First-principles data

Ge-H oxidation of the Ge model cluster GeH(GeH₃)₂-H by HO₂⁻(aq), single-step oxidation in 1 M etchant, 2 extra water molecules treated explicitly by ωB97M-V/SMD//B3LYP-D4 (remark: this method missed its lab check) → complexation free energy at 25 °C (reactant complex minus separated reactants) 26.7 kJ mol⁻¹, product-complex free energy at 25 °C, referenced to the free reactants -331.0 kJ mol⁻¹
aqueous cleavage of the Si-P bond of SiH2(OH)-PH2 (a cluster model of phosphorus-doped silicon) by F⁻, associative pathway, 3 additional explicit waters, etchant concentration 1 mol/L by r2SCAN-D4/SMD//B3LYP-D4 (remark: this method missed its lab check) → complexation free energy at 25 °C (reactant complex minus separated reactants) 15.4 kJ mol⁻¹, Gibbs free energy of the first transition state (Si-F bond formation) relative to the separated reactants at 25 °C 37.7 kJ mol⁻¹, ΔG of the first intermediate (adduct) vs. separated reactants at 25 °C 28.8 kJ mol⁻¹, ΔG_TS2 relative to the free reactants (Si-P breaking, T = 25 °C) 39.1 kJ mol⁻¹, relative Gibbs energy ΔG of INT2 (bond cleaved, incoming group bound to the central atom, 25 °C, separated reactants as zero) 23.3 kJ mol⁻¹, G_rel of the 3rd TS (H transfer, T = 25 °C, zero at separated reactants) 18.2 kJ mol⁻¹
aqueous oxidation of the Ge-H bond of GeH(GeH3)2-H (a cluster model of germanium) by H2O2 with HCl, microsolvated by 3 additional waters, 1 M etchant with its components preassociated, oxidation in a single step by ωB97M-V/C-PCM//B3LYP-D4 (remark: this method missed its lab check) → complexation free energy at 25 °C (reactant complex minus separated reactants) 46.2 kJ mol⁻¹, G(TS) − G(separated reactants) at 25 °C for forming Ge-O and H-O while breaking Ge-H and O-O 133.8 kJ mol⁻¹, product-complex free energy at 25 °C, referenced to the free reactants -343.7 kJ mol⁻¹
aqueous Hf-O scission with OH⁻ as the etching species (Hf(OH)₃-OHf(OH)₃ cluster for HfO₂), with 2 extra water molecules treated explicitly, 1 mol L⁻¹ etchant, via hydrolysis by PBE0-D3(BJ)/SMD//B3LYP-D4 (remark: this method missed its lab check; includes the metal's uptake of water; the metal may hold too few waters; forms with a further bridge, which can be much lower, were left out) → complexation free energy at 25 °C (reactant complex minus separated reactants) -95.1 kJ mol⁻¹, Gibbs energy of activation Δ‡G from separated reactants (hafnium–oxygen bond cleavage, T = 25 °C) -44.9 kJ mol⁻¹, product-complex free energy at 25 °C, referenced to the free reactants -59.1 kJ mol⁻¹
aqueous cleavage of the Si-O bond of Si((CH2)3NH2)(OH)2-OSiH3 (a cluster model of a low-k film or a silane's monolayer) by HF2⁻, associative pathway, 3 additional explicit waters, etchant concentration 1 mol/L by r2SCAN-D4/SMD//B3LYP-D4 (remark: this method missed its lab check) → complexation free energy at 25 °C (reactant complex minus separated reactants) -15.5 kJ mol⁻¹, Gibbs free energy of the first transition state (Si-F bond formation) relative to the separated reactants at 25 °C 26.3 kJ mol⁻¹, relative Gibbs energy of the intermediate adduct (25 °C, separated reactants taken as zero) 13.7 kJ mol⁻¹, ΔG_TS2 relative to the free reactants (Si-O breaking, T = 25 °C) 37.7 kJ mol⁻¹, product-complex free energy at 25 °C, referenced to the free reactants -1.2 kJ mol⁻¹
Ge-Si bond oxidation in an aqueous medium with H₂O₂ as the oxidizing agent (SiGe represented by a GeH(GeH₃)₂-SiH₃ cluster), stepwise oxidation mechanism, 3 additional explicit waters, etchant concentration 1 mol/L by ωB97M-V/SMD//B3LYP-D4 (remark: this method missed its lab check) → complexation free energy at 25 °C (reactant complex minus separated reactants) 28.6 kJ mol⁻¹, relative Gibbs free energy of TS1 (Si-O bond forming and 2 H transfers, 25 °C, separated reactants set to zero) 106.6 kJ mol⁻¹, Gibbs free energy of the intermediate (bond intact) relative to the separated reactants at 25 °C 101.2 kJ mol⁻¹, Gibbs energy of the second transition state relative to the separated reactants (Ge-O forms, Ge-Si breaks, O-O breaks and 2 H transfers, 25 °C) 131.6 kJ/mol, product-complex free energy at 25 °C, referenced to the free reactants -393.4 kJ mol⁻¹
Ge–Si bond oxidation in GeH(GeH₃)(SiH₃)-SiH₃ (SiGe model cluster) by aqueous HO₂⁻, stepwise oxidation mechanism, 3 additional explicit waters, etchant concentration 1 mol/L by r2SCAN-D4/SMD//B3LYP-D4 (remark: this method missed its lab check) → complexation free energy at 25 °C (reactant complex minus separated reactants) 20.1 kJ mol⁻¹, Gibbs free energy of the first transition state (Si-O bond formation) relative to the separated reactants at 25 °C 34.1 kJ mol⁻¹, relative Gibbs free energy of Int1 (bond unbroken, 25 °C, separated reactants = 0) 7.9 kJ mol⁻¹, ΔG of IM2 relative to isolated reactants at 25 °C (bond broken, vacated site empty) 10.2 kJ mol⁻¹, Gibbs energy of the third transition state relative to the separated reactants (Ge-O forms and O-O breaks, 25 °C) 18.2 kJ/mol, product-complex free energy at 25 °C, referenced to the free reactants -402.5 kJ mol⁻¹
aqueous-phase Si–N bond breaking by H₃PO₄ in silicon nitride modeled by the Si(NHSiH₃)₃-NH₂ cluster, associative pathway, 3 additional explicit waters, etchant concentration 1 mol/L by ωB97M-V/C-PCM//B3LYP-D4 (remark: this method missed its lab check) → complexation free energy at 25 °C (reactant complex minus separated reactants) 5.7 kJ mol⁻¹, Gibbs free energy of the first transition state (Si-O bond formation) relative to the separated reactants at 25 °C 32.3 kJ mol⁻¹, ΔG of the first intermediate (adduct) vs. separated reactants at 25 °C -18.1 kJ mol⁻¹, Gibbs free energy of the second transition state (H transfer) relative to the separated reactants at 25 °C -7.8 kJ mol⁻¹, Gibbs free energy of the second intermediate (adduct) relative to the separated reactants at 25 °C -9.1 kJ mol⁻¹, Gibbs free energy of TS3 (Si-N bond cleavage) relative to the separated reactants at 25 °C 3.0 kJ mol⁻¹
attack of water on silicon (modeled by the Si(SiH₃)₃-H cluster), aided by H₃PO₄(aq), with rupture of the Si–H bond, 3 additional explicit water molecules, 1 M etchant, direct pathway without adduct formation by PBE0-D3(BJ)/SMD//B3LYP-D4 (remark: this method missed its lab check) → complexation free energy at 25 °C (reactant complex minus separated reactants) 26.1 kJ mol⁻¹, Gibbs energy of activation Δ‡G from separated reactants (silicon–oxygen bond formation, silicon–hydrogen bond cleavage and 4 hydrogen transfers, T = 25 °C) 140.5 kJ mol⁻¹, product-complex free energy at 25 °C, referenced to the free reactants -6.4 kJ mol⁻¹
aqueous cleavage of the Ge-Ge bond of GeH3-GeH3 (a cluster model of germanium) by water, neat H₂O, direct path not via an adduct, 3 added explicit H₂O by PBE0-D3(BJ)/SMD//B3LYP-D4 (remark: this method missed its lab check) → complexation free energy at 25 °C (reactant complex minus separated reactants) 20.5 kJ mol⁻¹, Gibbs free energy of the intermediate (bond cleaved, new group on the central atom) relative to the separated reactants at 25 °C 142.4 kJ mol⁻¹, Gibbs free energy of the second transition state (H transfer) relative to the separated reactants at 25 °C 144.2 kJ mol⁻¹, product-complex free energy at 25 °C, referenced to the free reactants 42.3 kJ mol⁻¹
splitting of the Si–N linkage of Si(OSiH₃)(NH₂)₂-NHSiH₃ (a molecular model of silicon oxynitride) by the F⁻ anion in aqueous media, associative pathway, 3 additional explicit waters, etchant concentration 1 mol/L by ωB97M-V/SMD//B3LYP-D4 (remark: this method missed its lab check) → complexation free energy at 25 °C (reactant complex minus separated reactants) 26.7 kJ mol⁻¹, Gibbs free energy of the first transition state (Si-F bond formation) relative to the separated reactants at 25 °C 51.1 kJ mol⁻¹, ΔG of the first intermediate (adduct) vs. separated reactants at 25 °C 27.0 kJ mol⁻¹, Gibbs free energy of the second intermediate (adduct) relative to the separated reactants at 25 °C 69.9 kJ mol⁻¹, Gibbs free energy of TS3 (Si-N bond cleavage) relative to the separated reactants at 25 °C 75.7 kJ mol⁻¹, product-complex free energy at 25 °C, referenced to the free reactants 9.9 kJ mol⁻¹
the aqueous cleavage of the Sn-O bond of Sn(OH)3-OSn(OH)2CH3 (a cluster model of a tin-oxo resist) by F⁻, 3 further explicit waters, etchant at 1 mol/L, a path on which the metal first binds the new group by r2SCAN-D4/SMD//B3LYP-D4 (remark: this method missed its lab check; includes the metal's uptake of water; the metal may hold too few waters; forms with a further bridge, which can be much lower, were left out) → complexation free energy at 25 °C (reactant complex minus separated reactants) -33.0 kJ mol⁻¹, ΔG at 25 °C from the separated reactants to the first transition state (Sn–F bond formation with hydrogen transfer) -20.5 kJ mol⁻¹, intermediate free energy referenced to the free reactants (bond not yet broken, entering group other than water bonded to the metal, 25 °C) -79.8 kJ mol⁻¹, ΔG_TS2 relative to the free reactants (Sn-O breaking, T = 25 °C) -30.0 kJ mol⁻¹, product-complex free energy at 25 °C, referenced to the free reactants -42.6 kJ mol⁻¹
aqueous Si-O scission with OH⁻ as the etching species (Si(OH)₃-OSiH₃ cluster for SiO₂), 1 further explicit water, etchant at 1 mol/L, associative path by DLPNO-CCSD(T)/CBS//B3LYP-D4 plus ωB97M-V/SMD solvation (remark: this method missed its lab check; with so few waters the separated reactants lie too high, so the etchant seems too reactive) → complexation free energy at 25 °C (reactant complex minus separated reactants) -30.8 kJ mol⁻¹, ΔG at 25 °C from the separated reactants to the first transition state (Si–O bond formation with hydrogen transfer) 21.1 kJ mol⁻¹, relative Gibbs energy of the intermediate adduct (25 °C, separated reactants taken as zero) -24.5 kJ mol⁻¹, ΔG_TS2 relative to the free reactants (Si-O breaking, T = 25 °C) 1.9 kJ mol⁻¹, product-complex free energy at 25 °C, referenced to the free reactants -30.7 kJ mol⁻¹
reaction in which HO₂⁻ in water oxidizes the silicon–silicon bond of the Si model cluster SiH(SiH₃)(OH)-SiH₃, stepwise oxidation mechanism, 3 additional explicit waters, etchant concentration 1 mol/L by ωB97M-V/SMD//B3LYP-D4 (remark: this method missed its lab check) → complexation free energy at 25 °C (reactant complex minus separated reactants) -14.0 kJ mol⁻¹, Gibbs free energy of the first transition state (Si-O bond formation) relative to the separated reactants at 25 °C 14.2 kJ mol⁻¹, relative Gibbs energy of the intermediate adduct (25 °C, separated reactants taken as zero) 1.3 kJ mol⁻¹, Gibbs energy at 25 °C of the second activated complex (formation of Si–O, scission of Si–Si and O–O, transfer of hydrogen) taking the separated reactants as zero 14.8 kJ mol⁻¹, product-complex free energy at 25 °C, referenced to the free reactants -544.1 kJ mol⁻¹
SiGe oxide etching by acid hydrolysis with H₃O⁺(aq) (cluster SiF₃-OGe(OH)₃, Si-O bond broken), associative pathway, 3 additional explicit waters, etchant concentration 1 mol/L by PBE0-D3(BJ)/SMD//B3LYP-D4 (remark: this method missed its lab check; probably too high, as the hydronium must stay beside the bond) → complexation free energy at 25 °C (reactant complex minus separated reactants) 32.0 kJ mol⁻¹, Gibbs free energy of the first transition state (Si-O bond formation) relative to the separated reactants at 25 °C 51.5 kJ mol⁻¹, ΔG of the first intermediate (adduct) vs. separated reactants at 25 °C 39.1 kJ mol⁻¹, Gibbs free energy of the second transition state (H transfer) relative to the separated reactants at 25 °C 49.6 kJ mol⁻¹, Gibbs free energy of the second intermediate (adduct) relative to the separated reactants at 25 °C 49.9 kJ mol⁻¹, relative free energy ΔG of the adduct INT3 at 25 °C with the separated reactants as reference 47.2 kJ mol⁻¹
aqueous cleavage of the In-O bond of [In(OH)3-OSi(OH)3]⁻ (a cluster model of a silicate of In) by HF with H3O⁺, via initial addition of the incoming ligand to the metal, 1 M etchant as a preformed complex, 3 added explicit waters by ωB97M-V/SMD//B3LYP-D4 (remark: this method missed its lab check; includes the metal's uptake of water; the metal may hold too few waters; forms with a further bridge, which can be much lower, were left out) → complexation free energy at 25 °C (reactant complex minus separated reactants) -86.0 kJ mol⁻¹, Gibbs free energy of the first transition state (In-F bond formation) relative to the separated reactants at 25 °C -72.3 kJ mol⁻¹, G_rel of the 1st intermediate (intact bond, new metal-bound group other than H2O, T = 25 °C, referenced to separated reactants) -108.3 kJ mol⁻¹, G_rel of the 2nd TS (2 H transfers, T = 25 °C, zero at isolated reactants) -79.0 kJ mol⁻¹, free energy of intermediate 2, with the bond unbroken and a new non-aqua ligand on the metal centre, relative to the isolated reactants at 25 °C -85.7 kJ mol⁻¹, Gibbs free energy of TS3 (In-O bond cleavage) relative to the separated reactants at 25 °C -71.8 kJ mol⁻¹
the aqueous cleavage of the Si-Si bond of SiH3-SiH3 (a cluster model of silicon) by HF2⁻, 3 further explicit waters, etchant at 1 mol/L, associative path by ωB97M-V/SMD//B3LYP-D4 (remark: this method missed its lab check) → complexation free energy at 25 °C (reactant complex minus separated reactants) 27.3 kJ mol⁻¹, relative Gibbs free energy of TS1 (Si-F bond forming and 2 H transfers, 25 °C, separated reactants set to zero) 67.6 kJ mol⁻¹, ΔG of the first intermediate (adduct) vs. separated reactants at 25 °C 59.1 kJ mol⁻¹, relative Gibbs energy ΔG of INT2 (bond cleaved, incoming group bound to the central atom, 25 °C, separated reactants as zero) 88.8 kJ mol⁻¹, G(Int3) − G(separated reactants) at 25 °C (Int3: bond cleaved, new group on the centre) 86.6 kJ mol⁻¹, product-complex free energy at 25 °C, referenced to the free reactants -82.7 kJ mol⁻¹
the aqueous oxidation of the Si-H bond of SiH3-H by H2O2, 3 further explicit waters, etchant at 1 mol/L, one-step oxidation by ωB97M-V/SMD//B3LYP-D4 (remark: this method missed its lab check) → complexation free energy at 25 °C (reactant complex minus separated reactants) 24.6 kJ mol⁻¹, G(TS) − G(separated reactants) at 25 °C for forming Si-O and H-O while breaking Si-H and O-O 141.4 kJ mol⁻¹, product-complex free energy at 25 °C, referenced to the free reactants -400.9 kJ mol⁻¹
aqueous Si-N scission with OH⁻ as the etching species (Si(OH)₃-N(CH₃)₂ cluster for SiCN), associative pathway, 3 additional explicit waters, etchant concentration 1 mol/L by ωB97M-V/C-PCM//B3LYP-D4 (remark: this method missed its lab check) → complexation free energy at 25 °C (reactant complex minus separated reactants) 1.8 kJ mol⁻¹, relative Gibbs free energy of TS1 (Si-O bond forming and 2 H transfers, 25 °C, separated reactants set to zero) 42.2 kJ mol⁻¹, relative Gibbs energy of the intermediate adduct (25 °C, separated reactants taken as zero) -16.9 kJ mol⁻¹, ΔG_TS2 relative to the free reactants (Si-N breaking, T = 25 °C) -17.1 kJ mol⁻¹, product-complex free energy at 25 °C, referenced to the free reactants -55.9 kJ mol⁻¹
reaction of the HF₂⁻ ion with GeH(SiH₃)(OH)-H (a cluster model of SiGe) in water that breaks the Ge-H bond, associative pathway, 3 additional explicit waters, etchant concentration 1 mol/L by LC-ωPBE-D3(BJ)/SMD//B3LYP-D4 (remark: this method missed its lab check) → complexation free energy at 25 °C (reactant complex minus separated reactants) 24.4 kJ mol⁻¹, relative Gibbs free energy of TS1 (Ge-F bond forming and 2 H transfers, 25 °C, separated reactants set to zero) 47.6 kJ mol⁻¹, relative Gibbs energy of the intermediate adduct (25 °C, separated reactants taken as zero) 37.5 kJ mol⁻¹, relative Gibbs energy of TS2 (Ge-H cleavage and H transfer, 25 °C, separated reactants = 0) 124.4 kJ mol⁻¹, product-complex free energy at 25 °C, referenced to the free reactants 2.4 kJ mol⁻¹
aqueous Si-O scission with OH⁻ as the etching species (Si(OH)₂F-OSiH₃ cluster for SiO₂), associative pathway, 3 additional explicit waters, etchant concentration 1 mol/L by LC-ωPBE-D3(BJ)/SMD//B3LYP-D4 (remark: this method missed its lab check) → complexation free energy at 25 °C (reactant complex minus separated reactants) -22.3 kJ mol⁻¹, relative Gibbs free energy of TS1 (Si-O bond forming and 2 H transfers, 25 °C, separated reactants set to zero) 32.9 kJ mol⁻¹, relative Gibbs energy of the intermediate adduct (25 °C, separated reactants taken as zero) -24.2 kJ mol⁻¹, ΔG_TS2 relative to the free reactants (Si-O breaking, T = 25 °C) 12.6 kJ mol⁻¹, product-complex free energy at 25 °C, referenced to the free reactants -18.7 kJ mol⁻¹
aqueous-phase Si–N bond breaking by H₃PO₄ in silicon nitride modeled by the Si(NH₂)₂(OH)-NH₂ cluster, associative pathway, 3 additional explicit waters, etchant concentration 1 mol/L by PBE0-D3(BJ)/SMD//B3LYP-D4 (remark: this method missed its lab check) → complexation free energy at 25 °C (reactant complex minus separated reactants) -22.8 kJ mol⁻¹, ΔG at 25 °C from the separated reactants to the first transition state (Si–O bond formation with hydrogen transfer) -0.9 kJ mol⁻¹, ΔG of the first intermediate (adduct) vs. separated reactants at 25 °C -80.9 kJ mol⁻¹, Gibbs free energy of the second intermediate (adduct) relative to the separated reactants at 25 °C -81.3 kJ mol⁻¹, ΔG_TS2 relative to the free reactants (Si-N breaking, T = 25 °C) -37.0 kJ mol⁻¹, product-complex free energy at 25 °C, referenced to the free reactants -87.2 kJ mol⁻¹
Si-C cleavage by HF₂⁻(aq) in Si(OH)₂F-CH₂SiH₃ (cluster model for SiC or SiCO), associative pathway, 3 additional explicit waters, etchant concentration 1 mol/L by ωB97M-V/C-PCM//B3LYP-D4 (remark: this method missed its lab check) → complexation free energy at 25 °C (reactant complex minus separated reactants) 12.2 kJ mol⁻¹, ΔG at 25 °C from the separated reactants to the first transition state (Si–F bond formation with hydrogen transfer) 70.4 kJ mol⁻¹, relative Gibbs energy of the intermediate adduct (25 °C, separated reactants taken as zero) 29.2 kJ mol⁻¹, G(TS2) − ΣG(isolated reactants) for Si–C bond breaking with H transfer at 25 °C 144.7 kJ mol⁻¹, product-complex free energy at 25 °C, referenced to the free reactants -89.4 kJ mol⁻¹
the aqueous cleavage of the Ge-O bond of Ge(OH)3-OGeH3 (a cluster model of GeO2) by F⁻, 3 further explicit waters, etchant at 1 mol/L, associative path by r2SCAN-D4/SMD//B3LYP-D4 (remark: this method missed its lab check) → complexation free energy at 25 °C (reactant complex minus separated reactants) 10.4 kJ mol⁻¹, Gibbs free energy of the first transition state (Ge-F bond formation) relative to the separated reactants at 25 °C 24.6 kJ mol⁻¹, ΔG of the first intermediate (adduct) vs. separated reactants at 25 °C 6.0 kJ mol⁻¹, G_rel of the 2nd TS (2 H transfers, T = 25 °C, zero at isolated reactants) 54.1 kJ mol⁻¹, Gibbs free energy of the second intermediate (adduct) relative to the separated reactants at 25 °C 56.5 kJ mol⁻¹, Gibbs free energy of TS3 (Ge-O bond cleavage) relative to the separated reactants at 25 °C 59.9 kJ mol⁻¹
the aqueous cleavage of the Zr-O bond of ZrF3-OZr(OH)3 (a cluster model of ZrO2) by water, 3 further explicit waters, in pure water, hydrolysis by ωB97M-V/C-PCM//B3LYP-D4 (remark: this method missed its lab check; includes the metal's uptake of water; the metal may hold too few waters; forms with a further bridge, which can be much lower, were left out) → complexation free energy at 25 °C (reactant complex minus separated reactants) -128.5 kJ mol⁻¹, Gibbs energy of activation Δ‡G from separated reactants (zirconium–oxygen bond cleavage, T = 25 °C) -77.6 kJ mol⁻¹, product-complex free energy at 25 °C, referenced to the free reactants -114.7 kJ mol⁻¹
Si-O cleavage by aqueous HO₂⁻ (O-O bond preserved) in a Si(OH)₃-OSi(OH)₃ cluster representing SiO₂, associative pathway, 3 additional explicit waters, etchant concentration 1 mol/L by ωB97M-V/SMD//B3LYP-D4 (remark: this method missed its lab check) → complexation free energy at 25 °C (reactant complex minus separated reactants) -23.5 kJ mol⁻¹, ΔG at 25 °C from the separated reactants to the first transition state (Si–O bond formation with hydrogen transfer) 16.6 kJ mol⁻¹, relative Gibbs energy of the intermediate adduct (25 °C, separated reactants taken as zero) -5.4 kJ mol⁻¹, ΔG_TS2 relative to the free reactants (Si-O breaking, T = 25 °C) 35.2 kJ mol⁻¹, product-complex free energy at 25 °C, referenced to the free reactants 3.9 kJ mol⁻¹
the aqueous cleavage of the Si-N bond of Si(OH)3-NHBH2 (a cluster model of SiBN) by acid hydrolysis with H3O⁺, 3 further explicit waters, etchant at 1 mol/L, associative path by PBE0-D3(BJ)/SMD//B3LYP-D4 (remark: this method missed its lab check; probably too high, as the hydronium must stay beside the bond) → complexation free energy at 25 °C (reactant complex minus separated reactants) 21.5 kJ mol⁻¹, Gibbs free energy of the first transition state (Si-O bond formation) relative to the separated reactants at 25 °C 95.5 kJ mol⁻¹, relative Gibbs energy of the intermediate adduct (25 °C, separated reactants taken as zero) 75.4 kJ mol⁻¹, ΔG‡ of TS2 (Si–N scission with 2 H transfers, 25 °C) measured from the separated reactants 72.5 kJ mol⁻¹, product-complex free energy at 25 °C, referenced to the free reactants -3.8 kJ mol⁻¹
the aqueous cleavage of the Hf-O bond of Hf(OH)3-OY(OH)2(H2O) (a cluster model of doped or mixed HfO2) by OH⁻, 3 further explicit waters, etchant at 1 mol/L, hydrolysis by PBE0-D3(BJ)/SMD//B3LYP-D4 (remark: this method missed its lab check; includes the metal's uptake of water; the metal may hold too few waters; forms with a further bridge, which can be much lower, were left out) → complexation free energy at 25 °C (reactant complex minus separated reactants) -100.3 kJ mol⁻¹, Gibbs energy of activation Δ‡G from separated reactants (hafnium–oxygen bond cleavage, T = 25 °C) -43.7 kJ mol⁻¹, product-complex free energy at 25 °C, referenced to the free reactants -57.3 kJ mol⁻¹
aqueous cleavage of the Si-N bond of Si(NH2)2-NH in the ring Si(NH2)2NH(SiH2NH)2 (a cluster model of silicon nitride) by HF with H3O⁺, 3 additional explicit water molecules, 1 M preassociated etchant, associative pathway by ωB97M-V/C-PCM//B3LYP-D4 (remark: this method missed its lab check) → complexation free energy at 25 °C (reactant complex minus separated reactants) -32.5 kJ mol⁻¹, Gibbs free energy of the first transition state (Si-F bond formation) relative to the separated reactants at 25 °C -17.3 kJ mol⁻¹, ΔG of the first intermediate (adduct) vs. separated reactants at 25 °C -92.1 kJ mol⁻¹, ΔG(separated reactants → transition state 2) for forming the Si–O bond at 25 °C -77.7 kJ mol⁻¹, Gibbs free energy of the second intermediate (adduct) relative to the separated reactants at 25 °C -94.7 kJ mol⁻¹, ΔG(separated reactants → TS3) at 25 °C with 2 H transfers in TS3 -69.0 kJ mol⁻¹
aqueous reaction Si(OSiH₃)(NH₂)₂-NHSiH₃ + H2O (Si-N bond cleavage, silicon oxynitride cluster model), extra explicit H2O: 3, medium: pure water, mechanism: associative by ωB97M-V/C-PCM//B3LYP-D4 (remark: this method missed its lab check) → complexation free energy at 25 °C (reactant complex minus separated reactants) 18.6 kJ mol⁻¹, Gibbs free energy of the first transition state (Si-O bond formation) relative to the separated reactants at 25 °C 86.5 kJ mol⁻¹, ΔG of the first intermediate (adduct) vs. separated reactants at 25 °C -2.8 kJ mol⁻¹, Gibbs free energy of the second intermediate (adduct) relative to the separated reactants at 25 °C 49.7 kJ mol⁻¹, relative free energy ΔG of the adduct INT3 at 25 °C with the separated reactants as reference 26.6 kJ mol⁻¹, G(TS4) − G(separated reactants) for Si-N cleavage at 25 °C 31.2 kJ mol⁻¹
aqueous Si-O scission with HF₂⁻ as the etching species (Si(OSiH₃)(OH)F-OSiH₃ cluster for SiO₂), associative pathway, 3 additional explicit waters, etchant concentration 1 mol/L by LC-ωPBE-D3(BJ)/SMD//B3LYP-D4 (remark: this method missed its lab check) → complexation free energy at 25 °C (reactant complex minus separated reactants) 20.5 kJ mol⁻¹, relative Gibbs free energy of TS1 (Si-F bond forming and 2 H transfers, 25 °C, separated reactants set to zero) 41.2 kJ mol⁻¹, relative Gibbs energy of the intermediate adduct (25 °C, separated reactants taken as zero) 17.1 kJ mol⁻¹, ΔG(separated reactants → TS2) for Si–O bond cleavage with transfer of hydrogen at 25 °C 52.6 kJ mol⁻¹, product-complex free energy at 25 °C, referenced to the free reactants 10.4 kJ mol⁻¹
Ta–O bond breaking mediated by two HF in the Ta₂O₅ model compound TaO(OH)₂-OTaO(OH)₂ in water, via initial addition of the incoming ligand to the metal, 1 M etchant as a preformed complex, 3 added explicit waters by ωB97M-V/SMD//B3LYP-D4 (remark: this method missed its lab check; includes the metal's uptake of water; the metal may hold too few waters; forms with a further bridge, which can be much lower, were left out) → complexation free energy at 25 °C (reactant complex minus separated reactants) -84.7 kJ mol⁻¹, ΔG at 25 °C from the separated reactants to the first transition state (Ta–F bond formation with hydrogen transfer) -67.9 kJ mol⁻¹, G_rel of the 1st intermediate (intact bond, new metal-bound group other than H2O, T = 25 °C, referenced to separated reactants) -137.0 kJ mol⁻¹, ΔG(separated reactants → transition state 2) for forming the Ta–F bond at 25 °C -89.6 kJ mol⁻¹, free energy of intermediate 2, with the bond unbroken and a new non-aqua ligand on the metal centre, relative to the isolated reactants at 25 °C -103.5 kJ mol⁻¹, Gibbs free energy at 25 °C of the 3rd intermediate (bond uncleaved, newly coordinated non-aqua ligand on the metal) minus that of the isolated reactants -176.0 kJ mol⁻¹